Relaxed structures from a DFT study of P on W's site in free-standing monolayer 2H-WSe2

They can include metastable forms and reference structures, such as a clean host or a free molecule. Learned potentials proposed many of the starting structures, and made any amorphous part.

A slab (PSe72W35, charge +1), relaxed in HSE06:
108
Lattice="19.7233 0 0 -9.8616 17.0809 0 0 0 19" pbc="T T F"
Se 3.343 1.932 7.688
Se -0.045 2.099 7.667
Se -1.662 4.844 7.738
Se 1.669 4.813 7.747
Se -6.519 13.227 7.73
Se -8.119 16.02 7.659
Se -4.889 16.129 7.742
Se 6.605 1.905 7.779
Se 9.877 1.899 7.807
Se 13.163 1.886 7.839
Se 11.513 4.737 7.817
Se 14.793 4.723 7.82
Se 4.954 4.773 7.778
Se 8.232 4.75 7.798
Se -3.294 7.607 7.799
Se 0.01 7.629 7.788
Se 3.301 7.619 7.793
Se 6.582 7.601 7.809
Se 9.86 7.589 7.81
Se 13.148 7.581 7.801
Se -4.918 10.422 7.786
Se -1.633 10.447 7.792
Se 4.928 10.442 7.83
Se 8.202 10.436 7.828
Se 11.498 10.426 7.798
Se 1.651 10.454 7.811
Se -3.262 13.279 7.782
Se 0.012 13.288 7.808
Se 9.8 13.289 7.838
Se -1.627 16.133 7.79
Se 1.648 16.129 7.833
Se 16.458 1.815 7.918
Se 3.29 13.287 7.854
Se 6.527 13.271 7.86
Se 4.938 16.103 7.867
Se 8.341 16.163 8.196
P 0.638 0.401 9.152
W 3.319 0.036 9.357
W 6.577 -0.001 9.438
W 1.705 2.891 9.363
W 4.94 2.856 9.418
W -1.646 3.012 9.437
W -0.001 5.717 9.432
W 3.298 5.714 9.441
W -6.558 11.375 9.443
W -8.139 14.158 9.402
W -4.93 14.228 9.419
W 9.85 0.006 9.473
W 11.508 2.84 9.484
W 14.793 2.844 9.507
W 8.227 2.852 9.459
W -3.281 5.709 9.462
W 6.585 5.696 9.46
W 9.865 5.692 9.472
W 13.157 5.694 9.474
W 4.933 8.535 9.478
W 8.219 8.535 9.48
W 11.511 8.533 9.466
W 14.789 8.542 9.459
W -1.643 8.556 9.457
W 1.653 8.551 9.463
W -3.282 11.384 9.451
W -0.003 11.391 9.471
W 3.278 11.376 9.497
W 6.558 11.371 9.511
W 9.865 11.374 9.473
W -1.641 14.239 9.457
W 1.627 14.231 9.495
W 4.91 14.228 9.549
W 3.277 17.074 9.512
W 8.132 14.149 9.562
W 6.474 16.977 9.647
Se -0.05 1.91 10.941
Se -8.344 16.086 10.909
Se 3.283 1.895 11.064
Se 6.564 1.9 11.099
Se 9.85 1.901 11.138
Se 1.651 4.735 11.078
Se 4.931 4.738 11.102
Se 8.219 4.742 11.129
Se 11.508 4.748 11.137
Se -1.628 4.827 11.145
Se 14.801 4.761 11.143
Se -3.288 7.609 11.121
Se 0.007 7.601 11.112
Se 3.285 7.584 11.129
Se 6.578 7.579 11.138
Se 9.87 7.587 11.135
Se 13.154 7.595 11.132
Se -4.924 10.439 11.116
Se -1.65 10.443 11.127
Se 1.627 10.43 11.143
Se 11.523 10.433 11.122
Se -6.535 13.267 11.106
Se -3.296 13.293 11.102
Se -0.025 13.283 11.141
Se 9.894 13.282 11.12
Se -4.97 16.142 11.07
Se -1.667 16.136 11.122
Se 13.141 1.904 11.164
Se 16.484 1.921 11.155
Se 4.915 10.41 11.161
Se 8.232 10.423 11.151
Se 6.522 13.227 11.232
Se 3.245 13.26 11.175
Se 1.604 16.132 11.154
Se 8.026 16.023 11.341
Se 4.809 16.093 11.259

A slab (PSe72W35, charge +1, net moment 2 μB), relaxed in HSE06:
108
Lattice="19.7233 0 0 -9.8616 17.0809 0 0 0 19" pbc="T T F"
Se 3.345 1.931 7.706
Se -0.037 2.052 7.68
Se -8.103 16.023 7.68
Se 6.61 1.905 7.787
Se 9.877 1.898 7.819
Se 13.147 1.884 7.848
Se 11.508 4.742 7.825
Se 14.784 4.736 7.824
Se -1.664 4.816 7.756
Se 1.668 4.796 7.752
Se 4.954 4.772 7.787
Se 8.233 4.753 7.809
Se -3.294 7.606 7.806
Se 0.008 7.616 7.8
Se 3.3 7.613 7.804
Se 6.583 7.604 7.819
Se 9.861 7.595 7.825
Se 13.145 7.589 7.815
Se -4.922 10.425 7.806
Se -1.633 10.444 7.806
Se 4.934 10.449 7.844
Se 8.205 10.443 7.848
Se 11.493 10.435 7.824
Se 1.654 10.452 7.823
Se -6.523 13.232 7.756
Se -3.262 13.279 7.8
Se 0.017 13.287 7.823
Se -4.874 16.127 7.752
Se -1.618 16.132 7.804
Se 1.655 16.128 7.844
Se 16.41 1.84 7.875
Se 3.298 13.291 7.868
Se 6.56 13.306 7.887
Se 9.799 13.291 7.875
Se 4.942 16.109 7.887
Se 8.405 16.24 8.292
P 0.689 0.398 9.195
W 3.349 0.031 9.378
W 6.585 0.001 9.449
W 1.701 2.885 9.378
W 4.948 2.857 9.429
W -1.684 2.951 9.428
W 0.005 5.697 9.439
W 3.294 5.702 9.449
W -8.148 14.146 9.429
W -4.925 14.237 9.439
W 9.859 0.004 9.487
W 11.503 2.848 9.495
W 8.227 2.853 9.47
W 14.782 2.851 9.506
W -3.284 5.711 9.468
W 6.585 5.698 9.47
W 9.864 5.695 9.483
W 13.15 5.699 9.484
W -4.931 8.54 9.474
W -1.644 8.548 9.467
W 1.651 8.545 9.471
W 4.933 8.535 9.487
W 8.218 8.538 9.495
W 11.511 8.538 9.484
W -6.558 11.381 9.468
W -3.281 11.383 9.467
W 0 11.387 9.483
W 3.281 11.378 9.509
W 6.562 11.379 9.528
W 9.86 11.375 9.506
W -1.636 14.238 9.472
W 1.633 14.233 9.509
W 3.274 17.074 9.528
W 4.92 14.227 9.565
W 8.145 14.168 9.629
W 6.482 17.05 9.628
Se -0.058 1.853 10.948
Se -8.286 16.104 10.948
Se 3.292 1.901 11.076
Se 6.569 1.902 11.112
Se 9.851 1.903 11.149
Se 1.647 4.722 11.094
Se 4.932 4.738 11.111
Se 8.217 4.744 11.139
Se -1.63 4.788 11.131
Se 11.506 4.752 11.15
Se 14.797 4.766 11.146
Se -3.284 7.601 11.134
Se 0.005 7.585 11.117
Se 3.284 7.577 11.135
Se 6.574 7.579 11.149
Se 9.869 7.588 11.15
Se 13.155 7.595 11.146
Se -4.921 10.436 11.134
Se -1.647 10.436 11.138
Se 11.526 10.431 11.146
Se -6.53 13.275 11.131
Se -3.29 13.293 11.117
Se -4.948 16.146 11.094
Se -1.658 16.136 11.135
Se 13.135 1.911 11.172
Se 16.448 1.946 11.168
Se 1.629 10.424 11.153
Se 4.914 10.409 11.172
Se 8.222 10.419 11.172
Se -0.019 13.279 11.153
Se 3.249 13.263 11.188
Se 9.909 13.27 11.168
Se 1.61 16.132 11.172
Se 6.509 13.216 11.261
Se 8.068 16.045 11.32
Se 4.839 16.109 11.26

A slab (PSe72W35, charge +1), relaxed in HSE06:
108
Lattice="19.7233 0 0 -9.8616 17.0809 0 0 0 19" pbc="T T F"
Se 3.349 1.934 7.685
Se -0.037 2.055 7.659
Se -1.661 4.824 7.728
Se 1.669 4.796 7.736
Se -6.514 13.231 7.728
Se -8.102 16.023 7.66
Se -4.874 16.128 7.736
Se 6.612 1.906 7.773
Se 9.878 1.9 7.804
Se 13.151 1.885 7.831
Se 11.511 4.742 7.811
Se 14.787 4.735 7.806
Se 4.957 4.772 7.773
Se 8.235 4.754 7.795
Se -3.292 7.607 7.789
Se 0.011 7.619 7.783
Se 3.302 7.613 7.789
Se 6.585 7.605 7.804
Se 9.862 7.597 7.811
Se 13.147 7.59 7.798
Se -4.92 10.426 7.789
Se -1.631 10.445 7.789
Se 4.932 10.447 7.828
Se 8.208 10.446 7.831
Se 11.495 10.438 7.805
Se 1.654 10.452 7.807
Se -3.258 13.28 7.782
Se 0.017 13.287 7.806
Se -1.618 16.134 7.788
Se 1.652 16.129 7.828
Se 16.423 1.827 7.871
Se 3.296 13.29 7.853
Se 6.55 13.3 7.868
Se 9.794 13.307 7.869
Se 4.933 16.104 7.868
Se 8.375 16.221 8.241
P 0.668 0.387 9.162
W 3.346 0.036 9.356
W 6.585 0.002 9.434
W 1.705 2.879 9.356
W 4.949 2.856 9.414
W -1.668 2.972 9.409
W -3.28 5.708 9.449
W 0.003 5.699 9.421
W 3.294 5.702 9.434
W -1.641 8.55 9.45
W -6.558 11.386 9.449
W -3.278 11.384 9.45
W -8.123 14.149 9.408
W -4.924 14.234 9.42
W 9.858 0.006 9.472
W 11.506 2.847 9.479
W 8.229 2.854 9.456
W 14.787 2.852 9.488
W 6.587 5.699 9.456
W 9.867 5.696 9.468
W 13.154 5.7 9.467
W -4.931 8.54 9.457
W 1.653 8.545 9.456
W 4.934 8.534 9.472
W 8.219 8.54 9.479
W 11.514 8.541 9.467
W 0.001 11.387 9.467
W 3.28 11.376 9.494
W 6.562 11.38 9.51
W 9.864 11.379 9.487
W -1.635 14.24 9.456
W 1.631 14.233 9.493
W 3.275 17.073 9.51
W 4.918 14.227 9.55
W 8.123 14.173 9.612
W 6.475 17.027 9.614
Se -0.066 1.843 10.917
Se -8.302 16.103 10.915
Se 3.29 1.9 11.059
Se 6.57 1.902 11.097
Se 9.853 1.905 11.134
Se 16.46 1.931 11.142
Se 1.645 4.718 11.074
Se 4.933 4.738 11.097
Se 8.22 4.746 11.125
Se -1.628 4.794 11.12
Se 11.509 4.753 11.133
Se 14.802 4.764 11.13
Se -3.283 7.601 11.115
Se 0.006 7.586 11.101
Se 3.284 7.576 11.12
Se 6.577 7.581 11.135
Se 9.871 7.591 11.133
Se 13.157 7.596 11.129
Se -4.92 10.438 11.115
Se -1.646 10.437 11.122
Se 1.629 10.424 11.138
Se 11.527 10.436 11.129
Se -6.524 13.274 11.119
Se -3.289 13.293 11.101
Se -0.02 13.28 11.138
Se 9.903 13.288 11.141
Se -4.953 16.146 11.074
Se -1.658 16.137 11.12
Se 13.141 1.911 11.155
Se 4.915 10.408 11.155
Se 8.226 10.425 11.154
Se 6.506 13.216 11.246
Se 3.247 13.262 11.173
Se 1.61 16.133 11.155
Se 4.835 16.107 11.246
Se 8.044 16.032 11.341

A slab (PSe72W35, net moment 1 μB), relaxed in HSE06:
108
Lattice="19.7233 0 0 -9.8616 17.0809 0 0 0 19" pbc="T T F"
Se 3.333 1.925 7.692
Se -0.04 2.079 7.669
Se -1.661 4.832 7.732
Se 1.667 4.809 7.734
Se -6.519 13.225 7.728
Se -8.121 16.019 7.666
Se -4.888 16.126 7.73
Se 6.6 1.903 7.767
Se 9.876 1.898 7.795
Se 13.157 1.885 7.821
Se 11.512 4.739 7.801
Se 14.793 4.73 7.803
Se 4.95 4.77 7.766
Se 8.23 4.75 7.786
Se -3.291 7.607 7.783
Se 0.009 7.625 7.777
Se 3.3 7.618 7.781
Se 6.581 7.603 7.796
Se 9.861 7.591 7.796
Se 13.149 7.585 7.79
Se -4.915 10.421 7.774
Se -1.632 10.446 7.782
Se 4.928 10.446 7.813
Se 8.203 10.44 7.816
Se 11.5 10.43 7.79
Se 1.651 10.454 7.798
Se -3.263 13.278 7.772
Se 0.013 13.287 7.796
Se 3.293 13.288 7.836
Se 9.801 13.289 7.822
Se -1.627 16.132 7.78
Se 1.649 16.127 7.814
Se 16.436 1.826 7.871
Se 6.547 13.285 7.857
Se 4.944 16.109 7.86
Se 8.394 16.201 8.225
P 0.646 0.409 9.192
W 3.33 0.019 9.356
W 1.696 2.904 9.361
W 4.94 2.857 9.408
W 8.225 2.85 9.445
W -1.67 2.982 9.414
W -3.282 5.716 9.447
W 0.005 5.713 9.42
W 3.296 5.711 9.428
W 6.583 5.697 9.446
W -4.929 8.542 9.448
W -1.643 8.552 9.444
W 1.651 8.551 9.449
W -6.55 11.37 9.434
W -3.281 11.382 9.44
W -8.152 14.151 9.391
W -4.924 14.231 9.41
W -1.639 14.237 9.445
W -3.286 17.078 9.426
W 9.854 0.002 9.459
W 11.507 2.844 9.467
W 14.791 2.846 9.483
W 9.866 5.693 9.457
W 13.154 5.695 9.458
W 4.931 8.539 9.462
W 8.221 8.536 9.465
W 11.51 8.535 9.453
W -0.001 11.39 9.457
W 3.28 11.379 9.481
W 6.555 11.371 9.494
W 9.864 11.38 9.462
W 1.631 14.231 9.48
W 4.909 14.224 9.532
W 3.271 17.071 9.493
W 8.161 14.169 9.561
W 6.499 17.021 9.613
Se -0.044 1.896 10.938
Se -8.328 16.088 10.906
Se 3.283 1.895 11.052
Se 6.564 1.899 11.086
Se 9.852 1.901 11.12
Se 13.142 1.904 11.142
Se 16.466 1.93 11.138
Se 1.65 4.74 11.074
Se 4.93 4.739 11.089
Se 8.218 4.743 11.112
Se 11.508 4.748 11.121
Se -1.629 4.807 11.119
Se 14.801 4.761 11.122
Se -3.285 7.607 11.11
Se 0.006 7.597 11.098
Se 3.285 7.585 11.112
Se 6.577 7.582 11.12
Se 9.87 7.588 11.12
Se 13.154 7.594 11.116
Se -4.92 10.435 11.107
Se -1.647 10.441 11.112
Se 1.63 10.431 11.127
Se 4.916 10.414 11.145
Se 8.229 10.426 11.134
Se 11.523 10.433 11.109
Se -6.535 13.267 11.091
Se -3.293 13.291 11.091
Se -0.02 13.282 11.126
Se 9.9 13.277 11.117
Se -4.961 16.138 11.067
Se -1.663 16.135 11.107
Se 1.61 16.131 11.14
Se 6.528 13.232 11.208
Se 3.249 13.263 11.159
Se 4.835 16.103 11.223
Se 8.044 16.037 11.334

A slab (PSe72W35, charge +2, net moment 1 μB), relaxed in HSE06:
108
Lattice="19.7233 0 0 -9.8616 17.0809 0 0 0 19" pbc="T T F"
Se 3.354 1.935 7.702
Se -0.042 2.062 7.677
Se -8.096 16.014 7.677
Se 6.613 1.906 7.795
Se 9.877 1.901 7.826
Se 11.509 4.742 7.835
Se 14.784 4.735 7.831
Se -1.662 4.823 7.757
Se 1.671 4.796 7.761
Se 4.958 4.773 7.795
Se 8.235 4.754 7.816
Se -3.292 7.605 7.814
Se 0.011 7.619 7.806
Se 3.303 7.614 7.81
Se 6.585 7.602 7.826
Se 9.862 7.596 7.835
Se 13.147 7.59 7.82
Se -4.921 10.427 7.814
Se -1.629 10.446 7.811
Se 11.493 10.435 7.83
Se 1.655 10.451 7.829
Se -6.515 13.23 7.757
Se -3.257 13.279 7.806
Se 0.018 13.287 7.829
Se -4.871 16.128 7.761
Se -1.615 16.133 7.81
Se 16.42 1.833 7.898
Se 13.149 1.887 7.857
Se 4.937 10.447 7.855
Se 8.209 10.443 7.857
Se 3.3 13.292 7.881
Se 6.55 13.3 7.883
Se 9.799 13.302 7.897
Se 1.655 16.132 7.855
Se 4.932 16.102 7.883
Se 8.372 16.22 8.286
P 0.687 0.399 9.169
W 3.344 0.042 9.379
W 1.708 2.872 9.378
W 4.948 2.856 9.436
W -1.67 2.97 9.439
W 0.002 5.698 9.446
W -8.124 14.15 9.439
W -4.925 14.233 9.446
W 6.59 0.002 9.458
W 9.857 0.009 9.496
W 11.503 2.846 9.505
W 8.229 2.856 9.479
W 14.783 2.853 9.516
W -3.282 5.704 9.475
W 3.297 5.705 9.458
W 6.588 5.698 9.479
W 9.865 5.695 9.492
W 13.152 5.701 9.492
W 1.655 8.545 9.48
W 4.937 8.531 9.496
W 8.216 8.538 9.505
W 11.514 8.539 9.492
W 14.791 8.539 9.481
W -1.641 8.551 9.474
W -6.563 11.386 9.475
W -3.276 11.383 9.474
W 0.003 11.388 9.491
W 3.281 11.374 9.518
W 6.568 11.384 9.539
W 9.863 11.375 9.516
W -1.633 14.241 9.48
W 1.629 14.234 9.518
W 3.282 17.076 9.539
W 4.931 14.234 9.575
W 8.107 14.154 9.64
W 6.45 17.023 9.64
Se -0.065 1.858 10.951
Se -8.285 16.096 10.951
Se 3.293 1.9 11.085
Se 6.571 1.903 11.121
Se 1.649 4.717 11.095
Se 4.934 4.738 11.121
Se -1.629 4.799 11.146
Se -3.283 7.601 11.14
Se 0.007 7.587 11.126
Se 3.286 7.576 11.146
Se -4.92 10.437 11.14
Se -1.644 10.437 11.148
Se -6.52 13.27 11.146
Se -3.287 13.292 11.126
Se -4.95 16.149 11.096
Se -1.657 16.137 11.146
Se 9.85 1.906 11.161
Se 13.136 1.915 11.183
Se 16.456 1.935 11.172
Se 8.22 4.745 11.151
Se 11.506 4.753 11.159
Se 14.798 4.767 11.158
Se 6.576 7.576 11.161
Se 9.87 7.588 11.159
Se 13.157 7.596 11.157
Se 1.63 10.423 11.164
Se 4.916 10.405 11.18
Se 8.227 10.418 11.183
Se 11.528 10.431 11.157
Se -0.02 13.28 11.164
Se 3.249 13.262 11.194
Se 9.904 13.283 11.172
Se 1.608 16.135 11.18
Se 6.498 13.206 11.287
Se 8.048 16.033 11.323
Se 4.825 16.104 11.287

A slab (PSe72W35, charge -1), relaxed in r2SCAN+rVV10:
108
Lattice="19.7951 0 0 -9.8975 17.143 0 0 0 19" pbc="T T F"
Se 3.325 1.918 7.7
Se -0.054 2.07 7.669
Se -1.674 4.841 7.732
Se 1.663 4.818 7.723
Se -6.543 13.272 7.731
Se -8.132 16.061 7.67
Se -4.891 16.172 7.721
Se 16.48 1.842 7.823
Se 6.619 1.904 7.758
Se 9.909 1.9 7.785
Se 13.198 1.889 7.807
Se 4.96 4.778 7.758
Se 8.256 4.765 7.777
Se 11.55 4.756 7.787
Se 14.844 4.753 7.788
Se -3.305 7.638 7.768
Se 0.005 7.648 7.767
Se 3.307 7.638 7.773
Se 6.602 7.628 7.786
Se 9.895 7.621 7.787
Se 13.194 7.615 7.782
Se -4.934 10.46 7.767
Se -1.638 10.481 7.774
Se 1.657 10.488 7.787
Se 4.944 10.483 7.8
Se 8.236 10.482 7.807
Se 11.541 10.475 7.788
Se -3.271 13.32 7.766
Se 0.015 13.331 7.786
Se 3.304 13.334 7.822
Se 9.837 13.345 7.82
Se -1.627 16.185 7.772
Se 1.656 16.18 7.8
Se 6.586 13.346 7.852
Se 4.953 16.17 7.85
Se 8.417 16.287 8.215
P 0.686 0.393 9.224
W 1.671 2.919 9.362
W 4.955 2.859 9.403
W 8.251 2.856 9.437
W -1.699 2.961 9.4
W -3.3 5.748 9.436
W 0.004 5.733 9.413
W 3.299 5.724 9.422
W 6.6 5.714 9.438
W 9.899 5.713 9.448
W 13.197 5.714 9.448
W -4.945 8.573 9.442
W -1.652 8.581 9.437
W 1.653 8.579 9.442
W 11.549 8.568 9.448
W -6.568 11.41 9.435
W -3.292 11.419 9.436
W -8.186 14.187 9.4
W -4.93 14.278 9.412
W -1.64 14.282 9.44
W -6.532 17.127 9.361
W -3.29 17.135 9.421
W 11.546 2.856 9.457
W 14.849 2.853 9.463
W 4.946 8.569 9.453
W 8.248 8.567 9.457
W 0.001 11.428 9.451
W 3.291 11.419 9.472
W 6.575 11.413 9.483
W 9.897 11.429 9.463
W 1.639 14.28 9.471
W 4.925 14.271 9.521
W -0.002 17.139 9.452
W 3.277 17.128 9.483
W 8.204 14.243 9.57
W 6.54 17.118 9.57
Se -0.07 1.887 10.937
Se -8.297 16.138 10.936
Se 3.285 1.895 11.042
Se 6.586 1.902 11.083
Se 9.889 1.905 11.113
Se 13.192 1.912 11.13
Se 16.511 1.934 11.127
Se 4.942 4.75 11.084
Se -1.645 4.813 11.099
Se 1.645 4.755 11.078
Se 8.244 4.758 11.105
Se 11.547 4.765 11.115
Se 14.852 4.774 11.11
Se -3.298 7.633 11.109
Se 0.002 7.621 11.094
Se 3.294 7.608 11.106
Se 6.596 7.608 11.114
Se 9.902 7.615 11.115
Se 13.2 7.619 11.11
Se -4.935 10.469 11.109
Se -1.65 10.475 11.11
Se 1.637 10.465 11.123
Se 4.933 10.452 11.138
Se 8.252 10.465 11.129
Se 11.563 10.472 11.109
Se -6.552 13.311 11.097
Se -3.296 13.332 11.093
Se -0.015 13.326 11.123
Se 9.933 13.325 11.129
Se -4.954 16.187 11.078
Se -1.66 16.189 11.105
Se 1.622 16.186 11.137
Se 3.264 13.311 11.154
Se 6.552 13.282 11.196
Se 4.882 16.172 11.198
Se 8.09 16.096 11.331

A slab (PSe72W35, charge -1), relaxed in r2SCAN+rVV10:
108
Lattice="19.7951 0 0 -9.8975 17.143 0 0 0 19" pbc="T T F"
Se -6.555 13.291 7.722
Se 6.555 13.291 7.722
Se 9.898 13.302 7.699
Se -8.077 16.154 7.667
Se -4.867 16.17 7.731
Se 4.867 16.17 7.731
Se 8.077 16.154 7.667
Se 3.255 1.948 7.819
Se 6.595 1.909 7.786
Se 9.898 1.906 7.781
Se 13.201 1.909 7.786
Se 16.54 1.948 7.82
Se -1.631 4.766 7.849
Se 1.632 4.766 7.849
Se 4.937 4.767 7.806
Se 8.244 4.761 7.785
Se 11.551 4.761 7.785
Se 14.859 4.767 7.806
Se -3.289 7.618 7.798
Se 0 7.612 7.82
Se 3.289 7.618 7.798
Se 6.591 7.61 7.784
Se 9.898 7.609 7.776
Se 13.205 7.61 7.784
Se -4.934 10.459 7.771
Se -1.641 10.463 7.785
Se 1.641 10.463 7.785
Se 4.934 10.459 7.771
Se 8.239 10.457 7.757
Se 11.557 10.457 7.757
Se -3.275 13.314 7.766
Se 0 13.319 7.773
Se 3.275 13.314 7.765
Se -1.629 16.184 7.767
Se 1.629 16.184 7.767
Se 0 1.711 8.209
P 9.897 16.353 9.224
W 8.25 2.855 9.446
W 11.546 2.855 9.446
W 9.898 5.711 9.447
W 8.247 8.568 9.436
W 11.548 8.568 9.437
W -6.588 11.423 9.421
W -3.293 11.42 9.44
W 3.293 11.42 9.44
W 6.589 11.423 9.421
W 9.898 11.421 9.402
W -8.204 14.237 9.361
W 8.204 14.237 9.36
W -4.934 14.271 9.411
W -1.639 14.282 9.436
W 1.639 14.282 9.436
W 4.934 14.271 9.411
W -6.483 17.134 9.398
W -3.268 17.125 9.435
W 0 17.137 9.441
W 3.268 17.125 9.435
W 6.483 17.134 9.398
W 4.946 2.855 9.461
W 14.849 2.855 9.461
W -3.3 5.74 9.481
W 0 5.74 9.518
W 3.3 5.74 9.48
W 6.601 5.714 9.456
W 13.195 5.714 9.456
W -4.948 8.574 9.451
W -1.652 8.581 9.47
W 1.652 8.581 9.47
W 4.948 8.574 9.451
W 0 11.427 9.45
W -1.659 2.916 9.568
W 1.66 2.916 9.568
Se -8.227 16.259 10.936
Se 8.226 16.259 10.936
Se 9.898 13.35 11.042
Se 3.32 1.875 11.126
Se 6.608 1.892 11.108
Se 9.898 1.9 11.108
Se 13.187 1.892 11.108
Se 16.475 1.875 11.126
Se 4.959 4.761 11.128
Se 8.252 4.758 11.114
Se 11.543 4.758 11.114
Se 14.836 4.761 11.128
Se -3.31 7.643 11.136
Se 3.31 7.643 11.136
Se 6.605 7.624 11.112
Se 9.898 7.622 11.104
Se 13.19 7.624 11.112
Se -4.954 10.484 11.104
Se -1.652 10.49 11.122
Se 1.652 10.49 11.122
Se 4.954 10.484 11.104
Se 8.254 10.486 11.083
Se 11.542 10.486 11.083
Se -6.601 13.339 11.076
Se -3.298 13.329 11.093
Se 0 13.333 11.109
Se 3.298 13.329 11.093
Se 6.601 13.339 11.076
Se -4.906 16.16 11.096
Se -1.637 16.181 11.109
Se 1.637 16.181 11.109
Se 4.906 16.16 11.097
Se -1.669 4.827 11.194
Se 1.669 4.827 11.194
Se 0 7.657 11.152
Se 0 2.09 11.333

A slab (PSe72W35, charge -1, net moment 2 μB), relaxed in r2SCAN+rVV10:
108
Lattice="19.7951 0 0 -9.8975 17.143 0 0 0 19" pbc="T T F"
Se 6.592 1.898 7.838
Se 9.897 1.901 7.835
Se 13.201 1.898 7.838
Se 0 2.013 7.846
Se -1.653 4.823 7.823
Se 1.655 4.824 7.822
Se 4.944 4.758 7.837
Se 8.246 4.754 7.838
Se 11.549 4.755 7.837
Se 14.851 4.758 7.837
Se -3.302 7.635 7.832
Se 0 7.646 7.833
Se 3.303 7.636 7.832
Se 6.599 7.613 7.836
Se 9.898 7.61 7.834
Se 13.197 7.612 7.836
Se -4.941 10.468 7.829
Se -1.646 10.48 7.832
Se 1.648 10.481 7.831
Se 4.943 10.47 7.829
Se 8.247 10.467 7.837
Se 11.55 10.466 7.837
Se -6.578 13.308 7.835
Se -3.284 13.318 7.833
Se 0.001 13.329 7.83
Se 3.286 13.319 7.832
Se 6.582 13.311 7.835
Se 9.898 13.321 7.822
Se -8.14 16.16 7.816
Se -4.891 16.156 7.805
Se -1.638 16.183 7.834
Se 1.638 16.183 7.833
Se 4.893 16.158 7.808
Se 8.143 16.165 7.816
Se 3.26 1.897 7.87
Se 16.532 1.898 7.867
W 8.247 2.848 9.5
W 11.548 2.849 9.5
W 4.943 2.854 9.501
W 14.852 2.853 9.501
W -1.63 2.954 9.501
W 1.625 2.958 9.503
W -3.304 5.744 9.501
W 3.306 5.744 9.501
W 6.596 5.709 9.5
W 9.898 5.707 9.5
W 13.2 5.709 9.5
W 0.001 5.753 9.501
W -4.95 8.575 9.5
W -1.652 8.587 9.501
W 1.653 8.588 9.5
W 4.952 8.576 9.5
W 8.25 8.562 9.499
W 11.546 8.561 9.499
W -6.583 11.407 9.499
W -3.294 11.419 9.5
W 0.001 11.431 9.5
W 3.296 11.42 9.5
W 6.585 11.41 9.499
W 9.899 11.421 9.499
W 8.229 14.244 9.498
W 11.57 14.24 9.498
W -4.925 14.272 9.5
W -1.64 14.278 9.5
W 1.641 14.279 9.5
W 4.927 14.273 9.499
P 9.904 16.438 9.498
W -6.486 17.087 9.5
W -3.284 17.125 9.5
W 0 17.139 9.5
W 3.283 17.126 9.5
W 6.492 17.09 9.499
Se 3.261 1.896 11.133
Se 16.531 1.897 11.134
Se 6.593 1.897 11.162
Se 9.897 1.901 11.165
Se 13.201 1.898 11.162
Se 0.001 2.016 11.161
Se -1.654 4.823 11.179
Se 1.655 4.826 11.181
Se 4.945 4.758 11.164
Se 8.246 4.755 11.163
Se 11.549 4.755 11.163
Se 14.851 4.758 11.164
Se -3.302 7.636 11.169
Se 0.001 7.647 11.168
Se 3.304 7.637 11.168
Se 6.599 7.613 11.164
Se 9.898 7.61 11.165
Se 13.197 7.613 11.164
Se -4.942 10.469 11.17
Se -1.646 10.481 11.169
Se 1.648 10.481 11.169
Se 4.944 10.471 11.17
Se 8.247 10.467 11.161
Se 11.55 10.466 11.161
Se -6.579 13.309 11.163
Se -3.284 13.318 11.167
Se 0.001 13.329 11.169
Se 3.287 13.319 11.167
Se 6.582 13.312 11.162
Se 9.898 13.321 11.175
Se -8.142 16.161 11.182
Se -4.891 16.156 11.195
Se -1.637 16.183 11.166
Se 1.638 16.183 11.167
Se 4.893 16.158 11.191
Se 8.146 16.166 11.18
